Computed values

monoclinic ordered Mg₀.₆Zn₀.₄S (space group C2/m) by DFT (r2SCAN) => mean distance from the S site to its 6 nearest neighbours 2.575 Å